ClSY [Pnma, No. 62]
functional: r2SCAN+D4
D_calc: 3.64 g/cc

FeLi2O3 [Immm, No. 71]
functional: r2SCAN+U
computed bandgap: 0.00 eV

ClMoSe3Ta [P3m1, No. 156]
functional: r2SCAN+D4
me*: 0.83 m_0

C2N3ScTe [Pmma, No. 51]
functional: r²SCAN
optical dielectric constant: 4.87